Computed values

| formula | symmetry | case | method | remark | γ_surf [J m-2] |
|---|---|---|---|---|---|
| PbSnSeTe | R3m | (11-20) surface, 8.8 Å film | PBE | doubtful: it includes the strain energy of another functional's geometry | 0.22 |
| monoclinic BLiO2 (010) | - | 4.4 Å thin film | r2SCAN | doubtful: the cell's symmetry or starting geometry may have kept it from a lower structure | 1.08 |
| Al4TaTi (010) | Amm2 | 5.9 Å thin film | optB88-vdW | doubtful: it includes the strain energy of another functional's geometry | 1.84 |
| NiPtSi (110) | F-43m | 7.8 Å thin film | PBEsol | - | 1.78 |
| LiN3Si2 (110) | Cmc2_1 | 13.7 Å thin film | PET-OMat-S (machine-learned potential) | - | 1.62 |
| LiSbO3 | R-3 | (11-20) surface, 7.8 Å film | r2SCAN | - | 1.43 |
| AgNiSn2 (10-10) | P-3m1 | 14.3 Å thin film | WC | doubtful: it includes the strain energy of another functional's geometry | 0.98 |
| As4Ga3In (010) | Cm | 4.1 Å thin film | PBEsol | - | 0.48 |
| B2 CoAl | Pm-3m | (110) surface, 12.0 Å film | revPBE | doubtful: it includes the strain energy of another functional's geometry | 1.96 |
| Pb3Y (111) | Pm-3m | 14.1 Å thin film | r2SCAN | - | 0.42 |
| C2SiW (11-20) | P6_3mc | 7.7 Å thin film | r2SCAN+SOC | doubtful: it includes the strain energy of another functional's geometry | 2.09 |
| InN2Sc (10-10) | R-3m | 4.7 Å thin film | PET-OMat-S (machine-learned potential) | - | 2.12 |